Relaxed structures from a DFT study of N on O's site near the interface of SiO2 on Si(001)

They can include metastable forms and reference structures, such as a clean host or a free molecule. Learned potentials proposed many of the starting structures, and made any amorphous part.

A periodic cell (H6NO85Si166, charge +1), relaxed in HSE06:
258
Lattice="12.1738 0 0 0 12.1738 0 -0.3008 0.1299 29.8115" pbc="T T T"
O 6.015 6.119 0.092
O 3.799 1.421 0.253
Si 11.738 7.653 0.299
Si 2.481 8.945 0.347
Si 7.123 10.588 0.309
Si 2.254 0.962 0.587
Si 4.524 5.582 0.595
Si 7.519 6.638 0.63
O 10.508 0.716 0.743
Si 5.282 1.977 0.675
Si 11.921 4.032 0.724
Si 9.778 11.48 0.657
Si 9.549 3.404 0.824
O 10.933 8.95 0.836
Si 2.338 10.996 1.659
Si 6.193 0.083 1.754
Si 3.546 7.373 1.782
Si 7.286 8.674 1.793
Si 1.148 2.545 1.948
Si 12.08 6.041 1.934
Si 8.428 5.026 2.041
Si 9.901 1.56 2.136
Si 4.855 3.789 2.056
Si 10.708 9.916 2.134
Si 5.386 8.082 3.143
Si 4.247 11.579 3.074
Si 7.957 0.664 3.224
Si 1.779 6.715 3.218
Si 0.568 10.519 3.211
Si 2.961 3.213 3.304
Si 6.673 4.32 3.395
Si 10.269 5.63 3.363
Si 8.954 9.145 3.409
Si 11.692 1.911 3.512
Si 3.607 1.259 4.5
Si 1.143 8.601 4.535
Si 6.038 6.245 4.59
Si 4.803 9.844 4.581
Si 7.308 2.464 4.66
Si 10.928 3.787 4.708
Si 2.387 4.992 4.695
Si 8.444 11.044 4.682
Si -0.004 0.026 4.757
Si 9.665 7.383 4.767
Si 5.418 1.856 5.937
Si 2.972 9.208 5.938
Si 1.858 0.666 6.007
Si 9.101 3.109 6.034
Si 4.241 5.601 5.992
Si 11.544 8.023 6.013
Si 6.603 10.433 6.01
Si 10.289 11.612 6.045
Si 0.574 4.379 6.054
Si 7.816 6.776 6.052
Si 4.838 3.716 7.303
Si 6.005 0.076 7.371
Si 9.702 1.286 7.385
Si 1.195 2.508 7.351
Si 8.448 4.93 7.385
Si -0.041 6.194 7.393
Si 3.603 7.405 7.355
Si 7.235 8.611 7.392
Si 10.906 9.805 7.411
Si 2.401 11.008 7.363
Si 7.852 0.682 8.717
Si 11.539 1.898 8.721
Si 3.022 3.12 8.699
Si 6.625 4.305 8.732
Si 10.295 5.551 8.725
Si 1.794 6.775 8.737
Si 0.568 10.435 8.741
Si 4.201 11.617 8.744
Si 5.419 7.986 8.753
Si 9.07 9.184 8.762
Si -0.045 0.092 10.1
Si 3.592 1.29 10.08
Si 7.256 2.496 10.099
Si 10.931 3.726 10.087
Si 2.417 4.932 10.084
Si 6.015 6.127 10.111
Si 9.663 7.333 10.116
Si 1.157 8.589 10.084
Si 4.813 9.805 10.111
Si 8.461 11.038 10.088
Si 5.42 1.878 11.44
Si 9.094 3.129 11.447
Si 0.606 4.303 11.449
Si 11.508 7.953 11.44
Si 2.978 9.166 11.442
Si 10.287 11.659 11.442
Si 1.773 0.695 11.468
Si 4.203 5.524 11.507
Si 7.845 6.701 11.492
Si 6.638 10.434 11.453
Si 6.023 0.084 12.828
Si 9.701 1.325 12.815
Si 4.831 3.666 12.847
Si -0.001 6.125 12.791
Si 7.213 8.575 12.764
Si 10.857 9.794 12.751
Si 2.353 10.991 12.76
Si 1.211 2.509 12.882
Si 8.479 4.882 12.905
Si 3.558 7.365 12.852
Si 9.011 9.223 14.098
Si 0.523 10.338 14.085
Si 4.16 11.584 14.12
Si 7.855 0.776 14.17
Si 11.523 1.917 14.204
Si 10.393 5.522 14.174
Si 5.41 7.996 14.151
Si 3.069 3.035 14.285
Si 6.614 4.238 14.272
Si 1.759 6.702 14.25
Si 9.734 7.418 15.403
Si 8.391 11.081 15.433
Si -0.084 12.163 15.417
Si 6.018 6.176 15.475
Si 4.795 9.806 15.52
Si 3.6 1.12 15.627
Si 10.967 3.724 15.636
Si 2.514 4.896 15.622
Si 1.069 8.55 15.555
Si 7.173 2.417 15.769
Si 7.977 6.607 16.653
Si 10.306 11.422 16.725
Si 1.786 0.115 16.817
Si 2.86 9.366 16.796
Si 6.45 10.945 16.762
Si 8.94 3.579 16.893
Si 11.258 8.437 16.878
Si 5.536 1.06 17.012
Si 0.715 4.289 16.991
Si 4.34 5.59 16.986
O 8.376 5.098 17.149
O 10.769 9.941 17.245
O 2.353 10.833 17.298
H 4.827 4.365 17.689
O 0.415 5.732 17.673
H 10.065 0.122 17.902
O 7.865 7.653 17.899
O 3.114 8.438 18.13
O 1.27 0.738 18.231
O 6.879 10.167 18.153
O 1.064 3.308 18.255
O 9.318 3.095 18.41
O 11.293 7.779 18.371
Si 4.17 7.302 18.63
Si 7.04 8.695 18.811
Si 11.737 6.33 18.904
O 5.561 8.07 18.977
Si 1.559 2.039 19.13
Si 4.601 1.288 19.249
O 10.464 5.394 19.189
O 3.176 2.112 19.361
Si 9.686 4.064 19.664
O 4.322 11.948 19.819
O 3.714 6.648 20.052
O 5.686 2.004 20.22
O 0.503 6.457 20.195
O 7.857 8.869 20.192
O 8.341 4.535 20.395
O 0.704 1.889 20.511
O 10.65 3.238 20.627
H 2.091 10.974 20.555
O 6.027 5.667 20.794
Si 3.429 11.322 21.037
Si 11.493 2.085 21.346
Si 4.63 6.282 21.342
O 8.025 1.413 21.35
O 8.698 11.093 21.419
O 10.563 0.755 21.489
Si 7.232 4.867 21.497
H 2.112 8.521 21.475
Si 6.539 1.975 21.596
Si 8.065 9.626 21.604
Si 0.528 6.936 21.728
O 4.09 9.979 21.656
Si 9.069 0.366 22.001
O 11.314 7.721 22.002
O 6.663 3.491 22.136
O 1.817 7.839 22.078
O 3.317 0.248 22.217
O 3.903 5.154 22.239
O 4.984 7.6 22.198
O 6.618 9.726 22.292
O 9.065 8.852 22.592
Si 5.141 9.156 22.562
O 5.803 1.042 22.701
O 0.582 5.635 22.683
O 7.817 5.789 22.692
O 11.778 2.566 22.871
O 3.791 2.615 23.117
Si 4.266 1.085 23.21
Si 10.359 8.151 23.216
O 9.87 4.338 23.288
Si 3.767 4.167 23.506
O 8.891 0.437 23.639
Si 8.939 5.54 23.823
Si 10.943 3.368 24.005
O 9.828 6.866 24.059
O 2.344 4.417 24.209
Si 0.972 5.236 24.19
O 11.223 9.083 24.235
O 4.902 9.354 24.162
O 4.932 4.454 24.603
O 4.177 0.434 24.694
O 11.178 12.278 24.655
O -0.177 4.278 24.829
Si 9.761 0.814 24.957
O 10.086 2.401 24.994
O 1.637 11.954 24.993
O 1.134 6.584 25.05
O 4.796 6.986 25.116
O 8.27 5.088 25.209
Si 5.399 8.449 25.408
O 7.031 8.478 25.541
Si 0.192 12.062 25.702
Si 4.867 5.535 25.801
Si 11.162 9.3 25.841
Si 3.038 12.238 25.768
O 9.573 9.405 26.127
O 9.195 0.319 26.434
O -0.216 10.626 26.379
Si 1.097 7.3 26.486
O 2.231 8.453 26.54
O 11.834 8.045 26.625
Si 8.047 9.185 26.584
O 0.286 1.224 26.655
Si 7.656 4.956 26.674
O 3.582 5.188 26.693
O 6.178 5.586 26.732
O 3.286 10.948 26.697
O 2.874 1.332 26.771
O 4.8 8.922 26.839
O 7.42 10.655 26.881
O 7.427 3.415 27.082
Si 3.314 9.43 27.226
Si 1.535 1.877 27.502
Si 8.112 11.945 27.546
O 1.345 6.147 27.617
O 1.732 3.495 27.665
O 8.639 5.699 27.72
Si 2.455 4.96 27.807
O 7.13 0.992 27.861
O 8.148 8.311 27.933
Si 7.209 2.518 28.392
Si 8.761 7.006 28.678
O 3.075 9.396 28.829
O 1.25 1.187 28.94
O 10.361 7.181 29.024
H 5.893 10.39 29.021
H -0.133 4.354 29.129
O 5.815 2.713 29.2
O 3.209 5.16 29.234
N 8.371 11.325 29.252
O 8.471 2.844 29.351
O 0.732 8.408 29.665

A periodic cell (H6NO85Si166, charge -1), relaxed in HSE06:
258
Lattice="12.1738 0 0 0 12.1738 0 -0.3008 0.1299 29.8115" pbc="T T T"
O 0.96 8.337 0.038
O 5.982 6.016 0.15
Si 9.808 11.701 0.167
O 3.792 1.365 0.262
Si 2.446 8.969 0.429
O 8.446 10.805 0.433
Si 2.234 0.933 0.562
Si 5.273 1.895 0.725
Si 4.484 5.53 0.665
Si 7.472 6.543 0.724
Si 11.68 7.778 0.654
Si 6.895 10.429 0.717
Si 11.881 3.944 0.777
O 10.992 10.749 0.778
Si 9.553 3.198 0.912
Si 2.296 10.984 1.728
Si 3.505 7.327 1.837
Si 10.992 9.601 1.946
Si 6.045 0.042 1.967
Si 9.69 1.149 1.964
Si 1.093 2.445 1.965
Si 12.05 5.935 2.003
Si 7.146 8.489 2.007
Si 4.803 3.71 2.098
Si 8.426 4.886 2.087
Si 4.135 11.54 3.192
Si 7.848 0.646 3.338
Si 11.506 1.702 3.343
Si 2.902 3.111 3.339
Si 1.752 6.619 3.271
Si 5.288 7.94 3.306
Si 9.053 9.126 3.265
Si 0.586 10.349 3.295
Si 6.629 4.247 3.438
Si 10.233 5.538 3.42
Si 3.521 1.197 4.593
Si 10.867 3.608 4.647
Si 1.171 8.491 4.622
Si 8.431 10.95 4.644
Si 7.221 2.409 4.744
Si 2.351 4.892 4.731
Si 5.974 6.128 4.684
Si 9.652 7.372 4.728
Si 4.741 9.774 4.653
Si 12.107 12.108 4.723
Si 1.75 0.603 6.034
Si 5.343 1.798 6.002
Si 0.495 4.262 6.026
Si 7.807 6.737 6.044
Si 11.512 7.948 6.03
Si 2.952 9.122 6.028
Si 6.596 10.353 6.005
Si 10.244 11.536 6.035
Si 9.057 3.041 6.051
Si 4.183 5.49 6.065
Si 9.657 1.209 7.387
Si 1.129 2.442 7.379
Si 4.777 3.634 7.376
Si 8.43 4.885 7.381
Si 12.081 6.097 7.377
Si 3.573 7.317 7.41
Si 7.199 8.545 7.405
Si 10.869 9.742 7.414
Si 2.339 10.952 7.388
Si 5.977 12.17 7.375
Si 7.813 0.621 8.725
Si 11.476 1.839 8.739
Si 2.953 3.053 8.737
Si 6.601 4.258 8.736
Si 10.257 5.495 8.739
Si 1.733 6.696 8.739
Si 4.16 11.559 8.743
Si 5.394 7.917 8.776
Si 9.034 9.129 8.766
Si 0.514 10.378 8.758
Si 3.551 1.227 10.091
Si 7.225 2.446 10.099
Si 10.883 3.673 10.101
Si 2.365 4.877 10.103
Si 5.989 6.069 10.125
Si 9.626 7.284 10.121
Si 1.107 8.525 10.08
Si 4.774 9.75 10.107
Si 8.425 10.983 10.092
Si -0.089 12.213 10.112
Si 5.383 1.837 11.433
Si 11.465 7.908 11.445
Si 2.934 9.12 11.425
Si 6.598 10.385 11.449
Si 10.246 11.614 11.448
Si 1.732 0.648 11.475
Si 9.049 3.088 11.458
Si 0.557 4.257 11.46
Si 4.162 5.48 11.505
Si 7.809 6.659 11.499
Si 9.669 1.287 12.813
Si 4.795 3.627 12.839
Si -0.044 6.085 12.794
Si 3.522 7.334 12.834
Si 7.177 8.535 12.768
Si 10.821 9.753 12.752
Si 2.319 10.945 12.751
Si 5.987 12.215 12.812
Si 1.174 2.471 12.884
Si 8.434 4.848 12.91
Si 7.816 0.742 14.148
Si 5.362 7.969 14.144
Si 8.977 9.189 14.097
Si 0.489 10.312 14.073
Si 4.128 11.545 14.107
Si 11.483 1.895 14.203
Si 10.344 5.497 14.169
Si 1.727 6.684 14.228
Si 3.038 3.004 14.277
Si 6.564 4.215 14.27
Si 9.71 7.393 15.409
Si 8.36 11.057 15.414
Si -0.109 12.142 15.402
Si 5.964 6.16 15.474
Si 1.047 8.533 15.537
Si 4.765 9.778 15.521
Si 3.58 1.088 15.608
Si 10.911 3.708 15.627
Si 2.494 4.889 15.589
Si 7.135 2.382 15.737
Si 7.932 6.593 16.63
Si 6.43 10.922 16.749
Si 10.271 11.423 16.699
Si 1.767 0.09 16.791
Si 2.829 9.343 16.795
Si 8.871 3.554 16.875
Si 0.673 4.32 16.914
Si 11.245 8.447 16.857
Si 5.522 1.034 16.984
Si 4.298 5.569 17.003
O 8.271 5.063 17.098
O 10.728 9.941 17.22
O 2.315 10.807 17.296
O 0.407 5.763 17.616
H 4.786 4.341 17.696
H 10.027 0.127 17.873
O 7.845 7.63 17.886
O 1.039 3.322 18.149
O 3.08 8.414 18.132
O 6.875 10.155 18.142
O 1.265 0.747 18.191
O 9.196 3.114 18.418
O 11.339 7.833 18.364
Si 4.151 7.299 18.644
Si 11.692 6.34 18.833
Si 7.032 8.681 18.795
O 10.349 5.467 18.947
O 5.545 8.071 18.94
Si 1.578 2.083 19.026
Si 4.594 1.337 19.196
O 3.188 2.189 19.212
Si 9.652 4.159 19.581
O 4.296 12.025 19.807
O 3.727 6.735 20.128
O 5.615 2.123 20.174
O 0.357 6.332 20.188
O 7.84 8.838 20.179
O 0.776 1.99 20.426
O 8.4 4.666 20.436
O 10.757 3.426 20.461
H 2.107 11.048 20.638
O 6.082 5.767 20.815
O 10.581 0.888 21.092
O 7.986 1.464 21.053
H 2.4 7.93 21.056
O 8.728 11.155 21.116
Si 3.444 11.433 21.083
Si 11.525 2.209 21.162
Si 4.709 6.393 21.399
Si 6.545 2.029 21.496
Si 7.269 4.939 21.531
Si 8.121 9.712 21.515
Si 9.112 0.455 21.636
Si 0.517 6.971 21.661
O 1.689 8.077 21.685
O 4.193 10.154 21.721
O 6.718 3.523 22.083
O 11.318 7.682 22.086
O 3.345 0.427 22.2
O 5.031 7.746 22.205
O 4.01 5.271 22.317
O 6.713 9.837 22.278
O 9.181 9.034 22.502
O 5.857 1.092 22.63
O 0.806 5.717 22.637
Si 5.229 9.301 22.606
O 11.758 2.664 22.691
O 7.77 5.821 22.787
O 9.047 0.574 23.237
Si 4.342 1.175 23.226
O 3.948 2.734 23.212
O 9.976 4.595 23.208
Si 10.369 8.258 23.246
Si 3.898 4.286 23.599
Si 10.999 3.516 23.843
Si 8.952 5.651 23.881
O 9.712 7.052 24.104
Si 1.084 5.327 24.17
O 5.006 9.493 24.199
O 2.469 4.534 24.285
O 11.242 9.172 24.255
O 11.254 0.251 24.514
Si 9.801 0.953 24.616
O 4.227 0.472 24.681
O 10.095 2.541 24.74
O -0.074 4.327 24.703
O 5.058 4.624 24.675
O 1.672 12.059 24.949
O 1.145 6.676 25.034
O 4.851 7.16 25.176
O 8.402 5.119 25.29
Si 5.465 8.624 25.498
Si 0.203 12.188 25.632
O 7.074 8.715 25.676
Si 3.058 0.139 25.757
O 8.925 0.48 25.836
Si 4.971 5.714 25.873
Si 11.188 9.397 25.873
O 9.621 9.412 26.201
O -0.194 10.752 26.298
Si 1.137 7.385 26.484
O 2.284 8.521 26.512
O 0.324 1.352 26.575
O 11.893 8.146 26.644
O 2.912 1.424 26.735
O 6.313 5.844 26.745
O 3.237 11.037 26.726
Si 7.742 5.093 26.762
O 3.705 5.306 26.775
Si 8.112 9.366 26.762
O 4.806 9.077 26.907
O 7.651 10.844 27.134
O 7.334 3.597 27.17
Si 3.295 9.523 27.272
Si 8.488 12.25 27.362
Si 1.561 1.952 27.467
O 1.773 3.573 27.614
O 1.405 6.217 27.59
O 7.274 1.093 27.788
Si 2.503 5.025 27.811
O 8.743 5.85 27.792
O 8.114 8.414 28.064
Si 7.238 2.56 28.405
N 9.727 12.264 28.431
Si 8.72 7.127 28.822
O 1.28 1.239 28.893
O 2.979 9.422 28.859
H -0.188 4.29 29.177
O 5.858 2.61 29.284
O 8.488 3.015 29.316
O 3.174 5.159 29.279
O 10.239 7.473 29.344
H 5.814 10.339 29.288

A periodic cell (H6NO85Si166, charge -1), relaxed in HSE06:
258
Lattice="12.1738 0 0 0 12.1738 0 -0.3008 0.1299 29.8115" pbc="T T T"
O 0.946 8.392 0.02
O 5.968 6.056 0.127
O 3.802 1.416 0.233
Si 9.92 11.255 0.161
Si 2.445 8.992 0.415
O 8.324 11.051 0.511
Si 2.247 0.972 0.559
Si 4.476 5.551 0.645
Si 11.646 7.85 0.613
Si 5.308 1.886 0.699
Si 7.452 6.6 0.697
Si 6.831 10.482 0.743
Si 11.914 4.033 0.804
O 10.355 0.428 0.998
Si 9.596 3.341 0.975
Si 2.292 11.023 1.706
Si 3.491 7.349 1.825
Si 10.819 9.704 1.758
Si 5.997 0.067 2.01
Si 1.109 2.502 1.976
Si 12.046 6.034 2.007
Si 7.13 8.528 1.992
Si 4.84 3.729 2.057
Si 8.415 4.991 2.102
Si 9.772 1.387 2.18
Si 0.463 10.428 3.135
Si 9.049 9.128 3.246
Si 4.094 11.579 3.224
Si 7.848 0.654 3.343
Si 2.933 3.161 3.321
Si 1.741 6.686 3.274
Si 5.275 7.971 3.29
Si 6.634 4.283 3.431
Si 10.239 5.611 3.431
Si 11.597 1.853 3.504
Si 1.11 8.596 4.545
Si 3.51 1.249 4.605
Si 8.436 10.956 4.634
Si 7.233 2.443 4.737
Si 10.879 3.734 4.726
Si 2.355 4.943 4.717
Si 5.963 6.161 4.677
Si 9.634 7.418 4.746
Si 4.725 9.801 4.651
Si 12.113 12.128 4.713
Si 1.748 0.624 6.039
Si 5.35 1.834 6
Si 7.792 6.767 6.046
Si 11.508 8.005 6.016
Si 2.906 9.172 5.992
Si 6.591 10.377 5.995
Si 10.243 11.571 6.027
Si 9.052 3.087 6.066
Si 0.524 4.337 6.063
Si 4.177 5.531 6.062
Si 9.656 1.242 7.383
Si 1.121 2.473 7.377
Si 4.774 3.67 7.372
Si 8.416 4.923 7.392
Si 12.09 6.168 7.389
Si 3.546 7.366 7.388
Si 7.189 8.576 7.404
Si 10.867 9.783 7.414
Si 2.344 10.983 7.394
Si 5.98 12.199 7.368
Si 7.813 0.649 8.721
Si 11.472 1.871 8.74
Si 2.951 3.076 8.732
Si 6.591 4.289 8.744
Si 10.257 5.534 8.733
Si 4.167 11.585 8.744
Si 1.736 6.742 8.754
Si 5.375 7.953 8.763
Si 9.03 9.159 8.762
Si 0.514 10.411 8.76
Si -0.09 0.07 10.113
Si 3.552 1.252 10.09
Si 7.222 2.472 10.097
Si 10.879 3.707 10.097
Si 2.362 4.903 10.098
Si 5.974 6.104 10.121
Si 9.623 7.314 10.12
Si 1.107 8.564 10.092
Si 4.773 9.778 10.111
Si 8.423 11.01 10.09
Si 5.384 1.857 11.435
Si 11.462 7.932 11.447
Si 2.935 9.148 11.434
Si 10.245 11.636 11.447
Si 1.733 0.67 11.475
Si 9.047 3.112 11.455
Si 0.556 4.28 11.458
Si 4.157 5.502 11.506
Si 7.803 6.685 11.495
Si 6.6 10.408 11.45
Si 5.988 0.06 12.815
Si 9.666 1.307 12.81
Si 4.795 3.647 12.837
Si -0.047 6.106 12.794
Si 3.518 7.353 12.837
Si 7.176 8.557 12.77
Si 10.819 9.774 12.754
Si 2.318 10.969 12.757
Si 1.173 2.491 12.883
Si 8.431 4.87 12.907
Si 5.362 7.984 14.144
Si 8.977 9.205 14.1
Si 0.488 10.325 14.077
Si 4.13 11.561 14.111
Si 7.817 0.757 14.152
Si 11.482 1.905 14.2
Si 10.345 5.51 14.171
Si 1.724 6.699 14.232
Si 3.04 3.018 14.273
Si 6.564 4.23 14.269
Si 9.709 7.407 15.409
Si 8.362 11.071 15.419
Si -0.111 12.153 15.405
Si 5.965 6.173 15.473
Si 1.044 8.545 15.543
Si 4.763 9.79 15.522
Si 3.581 1.102 15.609
Si 10.912 3.713 15.627
Si 2.493 4.898 15.586
Si 7.133 2.397 15.741
Si 7.933 6.604 16.632
Si 10.274 11.429 16.708
Si 1.77 0.1 16.787
Si 2.829 9.352 16.8
Si 6.429 10.93 16.75
Si 8.873 3.566 16.877
Si 0.679 4.315 16.916
Si 11.242 8.452 16.865
Si 5.521 1.04 16.986
Si 4.297 5.578 16.997
O 8.282 5.078 17.103
O 10.73 9.948 17.231
O 2.318 10.819 17.296
O 0.39 5.764 17.593
H 4.785 4.349 17.689
H 10.03 0.132 17.883
O 7.844 7.642 17.886
O 3.079 8.42 18.137
O 6.868 10.162 18.145
O 1.266 0.76 18.185
O 1.06 3.336 18.165
O 9.199 3.115 18.416
O 11.331 7.826 18.369
Si 4.148 7.298 18.642
Si 11.698 6.333 18.83
Si 7.025 8.687 18.798
O 5.542 8.07 18.942
Si 1.588 2.084 19.035
O 10.365 5.453 18.98
Si 4.6 1.313 19.204
O 3.199 2.173 19.232
Si 9.661 4.139 19.595
O 4.298 11.999 19.81
O 3.73 6.71 20.118
O 5.645 2.078 20.174
O 0.408 6.321 20.158
O 7.827 8.841 20.184
O 0.783 1.97 20.431
O 10.756 3.382 20.465
O 8.41 4.639 20.453
H 2.118 10.999 20.632
O 6.085 5.725 20.807
O 10.598 0.855 21.148
O 8.015 1.438 21.098
H 2.391 7.964 21.078
Si 3.455 11.38 21.08
Si 11.537 2.182 21.179
O 8.734 11.126 21.171
Si 4.708 6.347 21.384
Si 6.561 1.993 21.506
Si 7.268 4.905 21.54
Si 8.117 9.68 21.54
Si 0.524 6.942 21.643
Si 9.128 0.422 21.693
O 1.673 8.07 21.707
O 4.205 10.09 21.698
O 11.291 7.611 22.032
O 6.714 3.49 22.088
O 3.361 0.345 22.224
O 5.038 7.689 22.203
O 4.004 5.222 22.295
O 6.712 9.793 22.312
O 9.172 8.969 22.505
O 5.87 1.05 22.631
O 0.812 5.69 22.619
Si 5.227 9.242 22.608
O 11.789 2.658 22.698
O 7.759 5.78 22.805
Si 4.355 1.128 23.223
O 3.929 2.677 23.162
O 9.954 4.524 23.206
Si 10.374 8.188 23.219
O 9.058 0.53 23.299
Si 3.887 4.224 23.566
Si 11.01 3.486 23.852
Si 8.95 5.594 23.888
O 9.734 6.983 24.093
Si 1.094 5.302 24.153
O 11.289 9.094 24.196
O 4.973 9.405 24.2
O 2.459 4.473 24.255
O 11.356 0.239 24.426
Si 9.891 0.897 24.637
O 5.049 4.527 24.65
O 4.275 0.463 24.699
O -0.083 4.333 24.704
O 10.142 2.493 24.766
O 1.742 12.007 24.944
O 1.196 6.652 25.012
O 4.869 7.05 25.187
O 8.418 5.057 25.303
Si 5.46 8.525 25.483
O 7.071 8.581 25.615
Si 0.257 12.131 25.583
Si 11.199 9.338 25.812
Si 3.109 12.282 25.77
O 9.171 0.376 25.936
Si 4.975 5.595 25.867
O 9.616 9.315 26.069
O -0.175 10.693 26.211
Si 1.154 7.359 26.462
O 2.29 8.507 26.508
O 0.35 1.28 26.558
O 11.899 8.1 26.608
Si 8.119 9.274 26.663
O 3.311 11.005 26.731
O 2.931 1.388 26.752
Si 7.769 4.967 26.779
O 3.694 5.214 26.754
O 6.304 5.645 26.762
O 4.822 8.991 26.899
O 7.624 10.763 26.964
O 7.475 3.439 27.187
Si 3.325 9.485 27.266
Si 8.675 11.971 27.388
Si 1.565 1.914 27.459
O 1.754 3.538 27.606
O 1.413 6.19 27.57
Si 2.494 4.986 27.8
O 8.727 5.772 27.816
O 7.65 0.944 27.963
O 8.135 8.362 27.992
N 9.891 11.467 28.371
Si 7.413 2.432 28.457
Si 8.722 7.093 28.791
O 1.271 1.236 28.898
O 3 9.405 28.852
H -0.168 4.35 29.196
O 5.978 2.453 29.258
O 3.17 5.15 29.265
O 10.242 7.434 29.309
H 5.782 10.381 29.294
O 8.598 2.988 29.395
